Relaxed structures from a DFT study of Al(N(CH3)2)3 adsorbed on Al-terminated RuAl(100) precovered with 2.5 (Cp) per nm²

They can include metastable forms and reference structures, such as a clean host or a free molecule. Learned potentials proposed many of the starting structures, and made any amorphous part.

A slab (Al73C26H38N3Ru54), relaxed in rev-vdW-DF2 with the first 72 atoms held:
194
Lattice="12.6974 0 0 0 12.6974 0 0 0 30" pbc="T T F"
Al 0 0 6
Al 4.233 0 6
Al 8.465 0 6
Al 2.116 2.116 6
Al 6.349 2.116 6
Al 10.581 2.116 6
Al 0 4.233 6
Al 4.233 4.233 6
Al 8.465 4.233 6
Al 2.116 6.349 6
Al 6.349 6.349 6
Al 10.581 6.349 6
Al 0 8.465 6
Al 4.233 8.465 6
Al 8.465 8.465 6
Al 2.116 10.581 6
Al 6.349 10.581 6
Al 10.581 10.581 6
Ru 2.116 0 7.496
Ru 6.349 0 7.496
Ru 10.581 0 7.496
Ru 0 2.116 7.496
Ru 4.233 2.116 7.496
Ru 8.465 2.116 7.496
Ru 2.116 4.233 7.496
Ru 6.349 4.233 7.496
Ru 10.581 4.233 7.496
Ru 0 6.349 7.496
Ru 4.233 6.349 7.496
Ru 8.465 6.349 7.496
Ru 2.116 8.465 7.496
Ru 6.349 8.465 7.496
Ru 10.581 8.465 7.496
Ru 0 10.581 7.496
Ru 4.233 10.581 7.496
Ru 8.465 10.581 7.496
Al 0 0 8.993
Al 4.233 0 8.993
Al 8.465 0 8.993
Al 2.116 2.116 8.993
Al 6.349 2.116 8.993
Al 10.581 2.116 8.993
Al 0 4.233 8.993
Al 4.233 4.233 8.993
Al 8.465 4.233 8.993
Al 2.116 6.349 8.993
Al 6.349 6.349 8.993
Al 10.581 6.349 8.993
Al 0 8.465 8.993
Al 4.233 8.465 8.993
Al 8.465 8.465 8.993
Al 2.116 10.581 8.993
Al 6.349 10.581 8.993
Al 10.581 10.581 8.993
Ru 2.116 0 10.489
Ru 6.349 0 10.489
Ru 10.581 0 10.489
Ru 0 2.116 10.489
Ru 4.233 2.116 10.489
Ru 8.465 2.116 10.489
Ru 2.116 4.233 10.489
Ru 6.349 4.233 10.489
Ru 10.581 4.233 10.489
Ru 0 6.349 10.489
Ru 4.233 6.349 10.489
Ru 8.465 6.349 10.489
Ru 2.116 8.465 10.489
Ru 6.349 8.465 10.489
Ru 10.581 8.465 10.489
Ru 0 10.581 10.489
Ru 4.233 10.581 10.489
Ru 8.465 10.581 10.489
Al 4.243 0.015 11.962
Al 8.465 0.004 11.977
Al 2.13 2.127 11.955
Al 6.352 2.103 11.969
Al 10.567 2.112 11.977
Al 4.216 4.225 11.966
Al 8.477 4.222 11.959
Al 12.692 4.255 11.974
Al 10.591 6.332 11.959
Al 2.116 6.354 11.975
Al 6.34 6.364 11.961
Al 0.015 8.464 11.973
Al 4.229 8.455 11.969
Al 8.449 8.476 11.956
Al 2.107 10.57 11.958
Al 6.364 10.574 11.97
Al 10.586 10.601 11.974
Al 12.685 12.687 11.957
Ru 6.332 0.004 13.544
Ru 12.681 2.136 13.46
Ru 2.119 4.233 13.543
Ru 6.346 4.242 13.455
Ru 8.453 6.344 13.486
Ru 4.249 6.353 13.537
Ru 10.596 8.474 13.452
Ru 0.023 10.582 13.546
Ru 4.232 10.593 13.463
Ru 8.466 10.582 13.549
Ru 2.13 12.695 13.481
Ru 4.225 2.087 13.578
Ru 8.497 2.127 13.56
Ru 10.561 4.233 13.557
Ru 12.695 6.347 13.56
Ru 6.354 8.434 13.577
Ru 2.085 8.481 13.56
Ru 10.581 12.688 13.569
Al 0.026 0.034 14.748
Al 8.454 0.006 14.794
Al 2.065 2.099 14.766
Al 6.365 2.155 14.775
Al 4.275 4.224 14.795
Al 8.405 4.252 14.836
Al 2.125 6.358 14.78
Al 10.558 6.391 14.764
Al 8.514 8.447 14.766
Al 4.216 8.502 14.775
Al 2.171 10.61 14.849
Al 6.31 10.571 14.792
Al 10.644 2.114 14.927
Al 12.687 4.199 14.855
Al 6.367 6.282 14.921
Al 12.633 8.476 14.922
Al 10.604 10.526 14.86
Al 4.21 12.634 14.926
C 11.076 2.275 17.187
C 7.677 4.908 17.248
C 6.585 5.854 17.161
C 12.197 8.824 17.166
C 11.19 9.866 17.213
C 3.916 12.226 17.163
C 11.64 3.597 17.269
H 11.064 4.519 17.274
H 8.732 5.173 17.323
H 11.414 10.931 17.301
C 2.833 11.266 17.258
H 1.777 11.527 17.349
H 3.793 0.596 17.367
C 12.165 1.362 17.43
H 10.025 2.056 17.401
C 5.387 5.107 17.415
H 6.692 6.92 17.387
H 0.56 9.004 17.356
C 5.122 11.505 17.436
H 12.072 0.28 17.53
C 0.329 3.485 17.456
C 7.137 3.634 17.486
H 4.391 5.538 17.51
C 11.529 7.601 17.474
C 9.954 9.259 17.504
C 3.398 10.006 17.53
H 6.111 11.954 17.519
H 8.156 0.257 17.648
C 0.651 2.095 17.555
H 7.714 2.719 17.624
C 5.722 3.753 17.573
H 1.025 4.311 17.605
H 12.02 6.635 17.591
C 10.157 7.861 17.636
H 9.005 9.778 17.631
C 4.809 10.149 17.614
H 2.846 9.078 17.68
H 1.64 1.681 17.758
H 5.024 2.94 17.772
H 5.519 9.349 17.824
H 9.387 7.133 17.887
H 9.7 12.194 18.127
C 8.737 12.553 18.521
H 8.172 11.666 18.883
N 8.931 0.844 19.55
H 6.948 1.627 19.462
H 9.248 3.782 19.607
H 10.656 4.864 19.805
H 1.02 12.212 19.761
H 11.822 10.613 19.93
C 7.684 1.23 20.189
Al 10.568 1.299 20.17
H 0.786 1.193 20.309
C 10.03 4.099 20.313
N 11.757 12.683 20.44
C 0.499 0.151 20.508
H 10.271 11.189 20.596
H 7.201 0.369 20.695
C 11.363 11.302 20.668
N 10.821 2.967 20.756
H 7.858 2.012 20.942
H 12.601 4.052 21.186
H 9.53 4.607 21.163
H 0.9 12.564 21.502
C 11.875 3.366 21.67
H 11.672 10.951 21.674
H 12.429 2.492 22.039
H 11.464 3.899 22.551

A slab (Al73C26H38N3Ru54), relaxed in rev-vdW-DF2 with the first 72 atoms held:
194
Lattice="12.6974 0 0 0 12.6974 0 0 0 30" pbc="T T F"
Al 0 0 6
Al 4.233 0 6
Al 8.465 0 6
Al 2.116 2.116 6
Al 6.349 2.116 6
Al 10.581 2.116 6
Al 0 4.233 6
Al 4.233 4.233 6
Al 8.465 4.233 6
Al 2.116 6.349 6
Al 6.349 6.349 6
Al 10.581 6.349 6
Al 0 8.465 6
Al 4.233 8.465 6
Al 8.465 8.465 6
Al 2.116 10.581 6
Al 6.349 10.581 6
Al 10.581 10.581 6
Ru 2.116 0 7.496
Ru 6.349 0 7.496
Ru 10.581 0 7.496
Ru 0 2.116 7.496
Ru 4.233 2.116 7.496
Ru 8.465 2.116 7.496
Ru 2.116 4.233 7.496
Ru 6.349 4.233 7.496
Ru 10.581 4.233 7.496
Ru 0 6.349 7.496
Ru 4.233 6.349 7.496
Ru 8.465 6.349 7.496
Ru 2.116 8.465 7.496
Ru 6.349 8.465 7.496
Ru 10.581 8.465 7.496
Ru 0 10.581 7.496
Ru 4.233 10.581 7.496
Ru 8.465 10.581 7.496
Al 0 0 8.993
Al 4.233 0 8.993
Al 8.465 0 8.993
Al 2.116 2.116 8.993
Al 6.349 2.116 8.993
Al 10.581 2.116 8.993
Al 0 4.233 8.993
Al 4.233 4.233 8.993
Al 8.465 4.233 8.993
Al 2.116 6.349 8.993
Al 6.349 6.349 8.993
Al 10.581 6.349 8.993
Al 0 8.465 8.993
Al 4.233 8.465 8.993
Al 8.465 8.465 8.993
Al 2.116 10.581 8.993
Al 6.349 10.581 8.993
Al 10.581 10.581 8.993
Ru 2.116 0 10.489
Ru 6.349 0 10.489
Ru 10.581 0 10.489
Ru 0 2.116 10.489
Ru 4.233 2.116 10.489
Ru 8.465 2.116 10.489
Ru 2.116 4.233 10.489
Ru 6.349 4.233 10.489
Ru 10.581 4.233 10.489
Ru 0 6.349 10.489
Ru 4.233 6.349 10.489
Ru 8.465 6.349 10.489
Ru 2.116 8.465 10.489
Ru 6.349 8.465 10.489
Ru 10.581 8.465 10.489
Ru 0 10.581 10.489
Ru 4.233 10.581 10.489
Ru 8.465 10.581 10.489
Al 4.244 0.016 11.955
Al 8.47 0 11.978
Al 2.131 2.126 11.96
Al 6.342 2.099 11.97
Al 10.568 2.112 11.969
Al 4.221 4.236 11.969
Al 8.479 4.222 11.961
Al 12.69 4.249 11.967
Al 2.121 6.348 11.975
Al 10.592 6.335 11.955
Al 6.337 6.358 11.959
Al 4.232 8.449 11.972
Al 0.022 8.471 11.973
Al 8.455 8.479 11.957
Al 2.099 10.57 11.957
Al 6.369 10.576 11.975
Al 10.575 10.596 11.977
Al 12.686 12.685 11.96
Ru 4.242 10.568 13.45
Ru 2.11 0.011 13.481
Ru 0.008 2.117 13.455
Ru 8.469 2.133 13.544
Ru 2.12 4.216 13.542
Ru 6.358 4.233 13.462
Ru 0 6.348 13.543
Ru 8.462 6.336 13.478
Ru 6.351 8.441 13.545
Ru 10.599 8.482 13.459
Ru 6.349 12.692 13.549
Ru 4.2 2.109 13.578
Ru 10.55 4.24 13.577
Ru 4.249 6.378 13.562
Ru 2.113 8.466 13.559
Ru 8.452 10.581 13.57
Ru 12.695 10.605 13.556
Ru 10.594 12.665 13.561
Al 8.471 0.01 14.792
Al 10.62 2.1 14.777
Al 6.339 2.151 14.787
Al 4.271 4.246 14.778
Al 12.687 4.192 14.788
Al 2.125 6.34 14.783
Al 10.563 6.4 14.765
Al 8.498 8.439 14.75
Al 2.156 10.605 14.757
Al 4.213 12.646 14.766
Al 0.022 0.061 14.851
Al 2.047 2.093 14.914
Al 8.398 4.256 14.919
Al 6.379 6.293 14.854
Al 4.244 8.529 14.904
Al 12.661 8.48 14.852
Al 10.577 10.518 14.928
Al 6.289 10.554 14.879
C 0.614 0.719 17.225
C 1.594 1.785 17.169
C 7.971 4.596 17.165
C 7 5.672 17.238
C 4.699 9.012 17.178
C 5.684 10.075 17.184
C 10.751 10.087 17.179
H 7.254 6.729 17.337
H 4.941 7.957 17.328
C 12.057 9.485 17.27
H 6.754 9.907 17.325
H 0.299 10.033 17.281
H 0.848 12.356 17.322
H 2.658 1.641 17.374
C 0.887 2.999 17.434
C 7.262 3.388 17.445
H 9.039 4.73 17.356
C 9.807 9.027 17.426
H 10.561 11.143 17.4
C 12.053 1.299 17.475
H 7.719 2.404 17.535
H 1.348 3.981 17.534
C 5.744 5.097 17.517
C 11.903 8.106 17.471
H 8.727 9.149 17.517
C 3.445 9.605 17.483
C 5.003 11.279 17.483
H 11.121 0.75 17.604
C 12.217 2.706 17.58
C 5.901 3.689 17.615
H 0.011 7.385 17.617
C 10.506 7.823 17.564
H 2.507 9.062 17.604
C 3.627 10.997 17.629
H 5.471 12.256 17.602
H 8.738 0.425 17.683
H 4.811 5.641 17.659
H 5.107 2.973 17.827
H 11.426 3.428 17.782
H 10.063 6.848 17.765
H 2.855 11.723 17.879
H 7.93 11.583 18.093
C 8.309 12.521 18.527
H 7.433 0.396 18.901
H 10.155 1.509 19.534
N 9.282 12.259 19.556
H 7.631 7.563 19.674
H 12.186 11.818 19.669
H 0.509 10.362 19.837
H 6.168 9.547 19.932
Al 9.64 10.588 20.147
C 9.713 0.773 20.234
H 9.339 7.673 20.172
C 8.325 8.026 20.408
N 8.252 9.473 20.37
C 12.457 11 20.353
H 6.862 11.05 20.596
H 8.867 1.28 20.742
C 6.907 9.952 20.651
N 11.287 10.238 20.744
H 10.474 0.544 20.994
H 12.287 8.393 21.098
H 0.269 11.448 21.231
H 8.044 7.624 21.403
C 11.626 9.124 21.61
H 6.573 9.652 21.666
H 10.723 8.591 21.939
H 12.162 9.466 22.518

A slab (Al73C26H38N3Ru54), relaxed in rev-vdW-DF2 with the first 72 atoms held:
194
Lattice="12.6974 0 0 0 12.6974 0 0 0 30" pbc="T T F"
Al 0 0 6
Al 4.233 0 6
Al 8.465 0 6
Al 2.116 2.116 6
Al 6.349 2.116 6
Al 10.581 2.116 6
Al 0 4.233 6
Al 4.233 4.233 6
Al 8.465 4.233 6
Al 2.116 6.349 6
Al 6.349 6.349 6
Al 10.581 6.349 6
Al 0 8.465 6
Al 4.233 8.465 6
Al 8.465 8.465 6
Al 2.116 10.581 6
Al 6.349 10.581 6
Al 10.581 10.581 6
Ru 2.116 0 7.496
Ru 6.349 0 7.496
Ru 10.581 0 7.496
Ru 0 2.116 7.496
Ru 4.233 2.116 7.496
Ru 8.465 2.116 7.496
Ru 2.116 4.233 7.496
Ru 6.349 4.233 7.496
Ru 10.581 4.233 7.496
Ru 0 6.349 7.496
Ru 4.233 6.349 7.496
Ru 8.465 6.349 7.496
Ru 2.116 8.465 7.496
Ru 6.349 8.465 7.496
Ru 10.581 8.465 7.496
Ru 0 10.581 7.496
Ru 4.233 10.581 7.496
Ru 8.465 10.581 7.496
Al 0 0 8.993
Al 4.233 0 8.993
Al 8.465 0 8.993
Al 2.116 2.116 8.993
Al 6.349 2.116 8.993
Al 10.581 2.116 8.993
Al 0 4.233 8.993
Al 4.233 4.233 8.993
Al 8.465 4.233 8.993
Al 2.116 6.349 8.993
Al 6.349 6.349 8.993
Al 10.581 6.349 8.993
Al 0 8.465 8.993
Al 4.233 8.465 8.993
Al 8.465 8.465 8.993
Al 2.116 10.581 8.993
Al 6.349 10.581 8.993
Al 10.581 10.581 8.993
Ru 2.116 0 10.489
Ru 6.349 0 10.489
Ru 10.581 0 10.489
Ru 0 2.116 10.489
Ru 4.233 2.116 10.489
Ru 8.465 2.116 10.489
Ru 2.116 4.233 10.489
Ru 6.349 4.233 10.489
Ru 10.581 4.233 10.489
Ru 0 6.349 10.489
Ru 4.233 6.349 10.489
Ru 8.465 6.349 10.489
Ru 2.116 8.465 10.489
Ru 6.349 8.465 10.489
Ru 10.581 8.465 10.489
Ru 0 10.581 10.489
Ru 4.233 10.581 10.489
Ru 8.465 10.581 10.489
Al 2.123 2.133 11.945
Al 6.325 6.353 11.95
Al 2.143 10.568 11.947
Al 12.681 12.695 11.93
Al 4.271 0.007 12.002
Al 6.365 2.086 12.013
Al 10.564 2.11 11.973
Al 4.235 4.224 11.961
Al 8.46 4.19 11.961
Al 12.694 4.252 11.965
Al 10.623 6.329 11.976
Al 2.099 6.353 11.976
Al 0.001 8.438 11.959
Al 4.227 8.481 11.956
Al 8.467 8.493 11.957
Al 6.362 10.632 12.02
Al 10.557 10.594 11.965
Al 8.435 12.691 12.012
Ru 8.471 6.336 13.364
Ru 12.681 10.541 13.441
Ru 2.092 0.002 13.461
Ru 10.605 0.017 13.538
Ru 4.231 2.13 13.531
Ru 12.671 2.114 13.478
Ru 10.569 4.2 13.521
Ru 2.133 4.275 13.508
Ru 6.337 4.273 13.522
Ru 4.238 6.346 13.485
Ru 2.095 8.438 13.513
Ru 10.568 8.446 13.474
Ru 6.375 8.473 13.477
Ru 8.498 2.131 13.568
Ru 12.681 6.379 13.58
Ru 8.483 10.534 13.567
Ru 4.264 10.608 13.555
Ru 6.313 12.688 13.968
Al 2.075 2.154 14.709
Al 0.015 4.249 14.743
Al 4.241 8.466 14.699
Al 2.079 10.551 14.71
Al 0.021 12.634 14.726
Al 6.36 2.252 14.833
Al 10.632 10.556 14.85
Al 8.568 12.68 14.791
Al 4.015 0.02 14.91
Al 4.206 4.269 14.87
Al 8.465 4.29 14.862
Al 10.516 6.322 14.938
Al 6.403 6.4 14.883
Al 12.66 8.491 14.92
Al 2.12 6.354 14.955
Al 8.488 8.355 14.957
Al 6.432 10.413 15.024
Al 10.621 2.119 15.069
H 12.325 1.78 16.561
Al 6.017 12.626 16.629
C 9.613 6.337 16.824
C 8.455 7.4 16.805
N 4.072 0.057 16.903
C 7.149 6.569 16.86
H 8.438 1.79 17.013
H 4.128 2.161 17.044
H 11.793 4.417 16.964
H 4.681 6.451 16.998
H 10.202 8.76 17.042
N 6.515 10.739 17.022
H 2.484 1.452 17.103
C 11.431 2.171 17.089
C 8.911 5.037 17.071
C 2.444 6.467 17.136
C 11.128 9.312 17.138
H 3.547 10.713 17.08
H 8.429 11.688 17.097
C 7.549 5.212 17.182
C 3.765 5.91 17.199
H 2.253 7.539 17.216
C 12.438 8.728 17.157
C 11.254 10.693 17.346
C 3.545 1.319 17.422
H 9.432 4.126 17.367
H 6.849 4.407 17.43
H 12.614 7.671 17.37
H 4.91 9.371 17.375
H 2.237 11.871 17.403
H 6.354 6.984 17.492
C 0.648 9.788 17.502
H 10.434 11.395 17.464
C 3.311 11.679 17.54
C 11.628 3.537 17.591
C 3.673 4.577 17.614
H 10.368 6.53 17.608
H 8.431 9.981 17.597
C 7.852 10.914 17.633
C 12.634 10.982 17.584
C 1.562 5.452 17.654
H 8.511 8.025 17.715
H 1.708 9.649 17.703
H 4.525 3.938 17.844
H 0.5 5.581 17.834
H 0.323 11.965 17.849
N 6.653 1.084 17.908
C 2.293 4.301 17.901
C 5.79 9.786 17.889
C 7.985 1.642 18.007
H 6.448 8.94 18.144
C 11.138 1.399 18.306
H 1.874 3.366 18.269
H 11.012 0.323 18.351
H 3.542 1.348 18.525
H 7.984 2.623 18.522
H 8.665 0.993 18.592
H 3.508 11.617 18.627
H 7.763 11.248 18.682
H 5.46 10.253 18.833
C 11.406 3.578 18.943
H 5.186 0.368 19.279
C 6.105 0.969 19.256
C 11.111 2.24 19.39
H 11.409 4.47 19.57
H 5.876 1.961 19.697
H 6.832 0.481 19.94
H 10.897 1.953 20.42

A slab (Al73C26H38N3Ru54), relaxed in rev-vdW-DF2 with the first 72 atoms held:
194
Lattice="12.6974 0 0 0 12.6974 0 0 0 30" pbc="T T F"
Al 0 0 6
Al 4.233 0 6
Al 8.465 0 6
Al 2.116 2.116 6
Al 6.349 2.116 6
Al 10.581 2.116 6
Al 0 4.233 6
Al 4.233 4.233 6
Al 8.465 4.233 6
Al 2.116 6.349 6
Al 6.349 6.349 6
Al 10.581 6.349 6
Al 0 8.465 6
Al 4.233 8.465 6
Al 8.465 8.465 6
Al 2.116 10.581 6
Al 6.349 10.581 6
Al 10.581 10.581 6
Ru 2.116 0 7.496
Ru 6.349 0 7.496
Ru 10.581 0 7.496
Ru 0 2.116 7.496
Ru 4.233 2.116 7.496
Ru 8.465 2.116 7.496
Ru 2.116 4.233 7.496
Ru 6.349 4.233 7.496
Ru 10.581 4.233 7.496
Ru 0 6.349 7.496
Ru 4.233 6.349 7.496
Ru 8.465 6.349 7.496
Ru 2.116 8.465 7.496
Ru 6.349 8.465 7.496
Ru 10.581 8.465 7.496
Ru 0 10.581 7.496
Ru 4.233 10.581 7.496
Ru 8.465 10.581 7.496
Al 0 0 8.993
Al 4.233 0 8.993
Al 8.465 0 8.993
Al 2.116 2.116 8.993
Al 6.349 2.116 8.993
Al 10.581 2.116 8.993
Al 0 4.233 8.993
Al 4.233 4.233 8.993
Al 8.465 4.233 8.993
Al 2.116 6.349 8.993
Al 6.349 6.349 8.993
Al 10.581 6.349 8.993
Al 0 8.465 8.993
Al 4.233 8.465 8.993
Al 8.465 8.465 8.993
Al 2.116 10.581 8.993
Al 6.349 10.581 8.993
Al 10.581 10.581 8.993
Ru 2.116 0 10.489
Ru 6.349 0 10.489
Ru 10.581 0 10.489
Ru 0 2.116 10.489
Ru 4.233 2.116 10.489
Ru 8.465 2.116 10.489
Ru 2.116 4.233 10.489
Ru 6.349 4.233 10.489
Ru 10.581 4.233 10.489
Ru 0 6.349 10.489
Ru 4.233 6.349 10.489
Ru 8.465 6.349 10.489
Ru 2.116 8.465 10.489
Ru 6.349 8.465 10.489
Ru 10.581 8.465 10.489
Ru 0 10.581 10.489
Ru 4.233 10.581 10.489
Ru 8.465 10.581 10.489
Al 2.123 2.135 11.945
Al 2.143 10.568 11.946
Al 12.681 12.695 11.929
Al 4.272 0.008 12.002
Al 6.365 2.086 12.013
Al 10.564 2.11 11.972
Al 4.235 4.224 11.961
Al 8.46 4.19 11.961
Al 12.695 4.252 11.964
Al 10.625 6.329 11.976
Al 2.1 6.354 11.976
Al 6.327 6.353 11.951
Al 0 8.438 11.958
Al 4.228 8.482 11.956
Al 8.467 8.493 11.957
Al 6.362 10.632 12.02
Al 10.557 10.594 11.965
Al 8.435 12.691 12.012
Ru 8.474 6.336 13.364
Ru 12.681 10.541 13.44
Ru 2.092 0.003 13.459
Ru 10.604 0.017 13.536
Ru 4.231 2.132 13.532
Ru 12.671 2.114 13.477
Ru 10.568 4.201 13.52
Ru 2.134 4.277 13.51
Ru 6.336 4.273 13.522
Ru 4.241 6.345 13.485
Ru 2.095 8.44 13.512
Ru 10.569 8.447 13.473
Ru 6.376 8.472 13.479
Ru 8.499 2.131 13.568
Ru 12.683 6.381 13.581
Ru 8.483 10.534 13.567
Ru 4.264 10.61 13.555
Ru 6.312 12.689 13.969
Al 2.074 2.155 14.708
Al 0.014 4.247 14.74
Al 4.242 8.468 14.696
Al 2.079 10.553 14.71
Al 0.021 12.634 14.724
Al 6.361 2.253 14.833
Al 10.632 10.557 14.849
Al 8.568 12.68 14.791
Al 4.013 0.022 14.91
Al 4.206 4.27 14.877
Al 8.465 4.29 14.86
Al 10.522 6.323 14.937
Al 6.409 6.398 14.887
Al 12.66 8.494 14.92
Al 2.122 6.36 14.953
Al 8.49 8.354 14.959
Al 6.431 10.413 15.023
Al 10.624 2.12 15.068
H 12.317 1.716 16.572
Al 6.012 12.627 16.631
C 9.634 6.344 16.828
C 8.466 7.395 16.806
N 4.068 0.066 16.903
H 11.901 4.383 16.936
C 7.166 6.548 16.856
H 8.443 1.774 17.021
H 4.132 2.171 17.046
H 4.694 6.503 16.976
H 10.194 8.781 17.041
N 6.505 10.737 17.022
H 2.484 1.467 17.093
C 11.442 2.153 17.093
C 8.951 5.04 17.085
C 2.462 6.497 17.142
C 11.121 9.334 17.135
H 3.534 10.725 17.084
H 8.419 11.683 17.108
C 7.587 5.192 17.177
C 3.786 5.952 17.183
H 2.259 7.567 17.215
C 12.432 8.751 17.159
C 11.245 10.716 17.34
C 3.543 1.331 17.419
H 9.484 4.132 17.369
H 6.897 4.378 17.422
H 12.608 7.696 17.377
H 4.892 9.376 17.36
H 2.232 11.89 17.416
H 6.379 6.948 17.508
C 0.639 9.813 17.504
H 10.424 11.418 17.453
C 3.306 11.692 17.545
C 11.694 3.518 17.573
C 3.71 4.609 17.577
H 10.396 6.55 17.602
H 8.417 9.974 17.604
C 7.839 10.908 17.639
C 12.624 11.007 17.581
C 1.593 5.47 17.656
H 8.513 8.018 17.718
H 1.698 9.676 17.709
H 4.57 3.977 17.798
H 0.532 5.591 17.849
H 0.31 11.991 17.845
N 6.648 1.086 17.91
C 2.336 4.322 17.88
C 5.776 9.777 17.878
C 7.984 1.632 18.013
H 6.429 8.923 18.118
H 1.927 3.38 18.241
C 11.109 1.418 18.322
H 10.942 0.348 18.386
H 3.532 1.359 18.522
H 7.991 2.615 18.526
H 8.655 0.979 18.603
H 3.51 11.629 18.631
H 7.746 11.238 18.689
H 5.452 10.233 18.829
C 11.462 3.594 18.922
H 5.173 0.381 19.278
C 6.095 0.977 19.257
C 11.106 2.279 19.389
H 11.496 4.497 19.532
H 5.87 1.971 19.694
H 6.817 0.486 19.944
H 10.871 2.021 20.422

A slab (Al73C26H38N3Ru54), relaxed in rev-vdW-DF2 with the first 72 atoms held:
194
Lattice="12.6974 0 0 0 12.6974 0 0 0 30" pbc="T T F"
Al 0 0 6
Al 4.233 0 6
Al 8.465 0 6
Al 2.116 2.116 6
Al 6.349 2.116 6
Al 10.581 2.116 6
Al 0 4.233 6
Al 4.233 4.233 6
Al 8.465 4.233 6
Al 2.116 6.349 6
Al 6.349 6.349 6
Al 10.581 6.349 6
Al 0 8.465 6
Al 4.233 8.465 6
Al 8.465 8.465 6
Al 2.116 10.581 6
Al 6.349 10.581 6
Al 10.581 10.581 6
Ru 2.116 0 7.496
Ru 6.349 0 7.496
Ru 10.581 0 7.496
Ru 0 2.116 7.496
Ru 4.233 2.116 7.496
Ru 8.465 2.116 7.496
Ru 2.116 4.233 7.496
Ru 6.349 4.233 7.496
Ru 10.581 4.233 7.496
Ru 0 6.349 7.496
Ru 4.233 6.349 7.496
Ru 8.465 6.349 7.496
Ru 2.116 8.465 7.496
Ru 6.349 8.465 7.496
Ru 10.581 8.465 7.496
Ru 0 10.581 7.496
Ru 4.233 10.581 7.496
Ru 8.465 10.581 7.496
Al 0 0 8.993
Al 4.233 0 8.993
Al 8.465 0 8.993
Al 2.116 2.116 8.993
Al 6.349 2.116 8.993
Al 10.581 2.116 8.993
Al 0 4.233 8.993
Al 4.233 4.233 8.993
Al 8.465 4.233 8.993
Al 2.116 6.349 8.993
Al 6.349 6.349 8.993
Al 10.581 6.349 8.993
Al 0 8.465 8.993
Al 4.233 8.465 8.993
Al 8.465 8.465 8.993
Al 2.116 10.581 8.993
Al 6.349 10.581 8.993
Al 10.581 10.581 8.993
Ru 2.116 0 10.489
Ru 6.349 0 10.489
Ru 10.581 0 10.489
Ru 0 2.116 10.489
Ru 4.233 2.116 10.489
Ru 8.465 2.116 10.489
Ru 2.116 4.233 10.489
Ru 6.349 4.233 10.489
Ru 10.581 4.233 10.489
Ru 0 6.349 10.489
Ru 4.233 6.349 10.489
Ru 8.465 6.349 10.489
Ru 2.116 8.465 10.489
Ru 6.349 8.465 10.489
Ru 10.581 8.465 10.489
Ru 0 10.581 10.489
Ru 4.233 10.581 10.489
Ru 8.465 10.581 10.489
Al 4.241 0.018 11.963
Al 8.461 0.002 11.969
Al 2.137 2.122 11.963
Al 6.335 2.099 11.979
Al 10.567 2.128 11.966
Al 4.228 4.232 11.969
Al 8.483 4.23 11.966
Al 12.688 4.24 11.963
Al 10.585 6.332 11.965
Al 2.12 6.351 11.969
Al 6.348 6.354 11.96
Al 0.02 8.472 11.973
Al 4.227 8.453 11.971
Al 8.455 8.465 11.957
Al 2.102 10.573 11.962
Al 6.363 10.587 11.966
Al 10.583 10.588 11.964
Al 12.693 12.677 11.957
Ru 2.109 0.015 13.498
Ru 0.012 2.107 13.45
Ru 8.458 2.133 13.531
Ru 2.123 4.215 13.527
Ru 6.366 4.212 13.468
Ru 8.484 6.333 13.518
Ru 12.689 6.336 13.517
Ru 10.592 8.45 13.464
Ru 6.349 8.465 13.533
Ru 4.247 10.569 13.456
Ru 8.442 10.574 13.546
Ru 10.591 12.692 13.528
Ru 6.346 0.018 13.56
Ru 4.208 2.109 13.59
Ru 10.554 4.264 13.592
Ru 4.24 6.382 13.556
Ru 2.116 8.464 13.567
Ru 0.008 10.597 13.579
Al 8.472 0.006 14.766
Al 0.013 0.057 14.849
Al 10.621 2.127 14.762
Al 12.694 4.188 14.78
Al 4.271 4.252 14.773
Al 2.109 6.33 14.771
Al 6.371 6.318 14.757
Al 8.5 8.441 14.766
Al 12.657 8.454 14.83
Al 10.568 10.54 14.772
Al 2.164 10.601 14.771
Al 4.212 12.649 14.779
Al 2.048 2.111 14.927
Al 6.331 2.162 14.905
Al 8.411 4.244 14.918
Al 10.592 6.407 14.931
Al 4.242 8.536 14.929
Al 6.298 10.585 14.862
C 1.542 2.017 17.172
C 10.829 6.774 17.166
H 0.335 7.261 17.197
C 4.505 9.021 17.174
C 5.759 9.738 17.236
C 0.842 0.758 17.285
H 8.423 2.061 17.264
C 6.264 2.633 17.307
C 7.665 2.842 17.281
C 7.918 4.24 17.293
C 12.004 7.616 17.26
H 6.744 9.274 17.27
H 1.314 12.475 17.345
H 2.598 2.14 17.434
C 0.553 3.044 17.373
H 10.857 5.704 17.391
H 4.419 7.957 17.413
C 3.478 9.986 17.439
C 12.173 1.024 17.473
H 5.775 1.674 17.487
C 11.997 2.438 17.523
C 5.646 3.922 17.463
H 0.762 4.11 17.483
H 8.887 4.692 17.51
C 6.646 4.892 17.46
C 9.71 7.62 17.469
C 11.581 8.935 17.509
C 5.48 11.096 17.46
H 11.392 0.277 17.617
H 4.58 4.101 17.614
H 6.497 5.964 17.608
H 8.683 7.275 17.598
C 10.163 8.935 17.631
H 2.419 9.751 17.57
H 12.233 9.799 17.626
C 4.066 11.251 17.569
H 6.221 11.884 17.59
H 11.055 2.957 17.706
H 2.543 5.549 17.827
H 3.546 12.182 17.792
H 9.543 9.804 17.854
H 2.34 7.299 18.141
C 2.476 6.321 18.633
H 3.476 6.341 19.123
H 11.43 4.837 19.649
N 1.407 6.058 19.564
H 1.693 3.943 19.672
H 0.363 10.974 19.725
H 9.77 5.492 19.761
Al 0.174 7.295 20.036
H 2.627 9.987 20.122
H 11.621 9.98 20.081
C 1.629 4.837 20.324
C 10.74 5.402 20.294
N 0.763 8.97 20.324
C 12.658 10.175 20.388
N 11.291 6.699 20.631
H 2.735 8.3 20.688
C 2.133 9.219 20.75
H 2.573 4.885 20.905
H 9.432 7.695 20.923
H 0.807 4.668 21.035
H 10.552 4.79 21.2
H 12.635 10.602 21.412
C 10.382 7.474 21.454
H 10.835 8.432 21.747
H 2.176 9.58 21.798
H 10.116 6.932 22.383
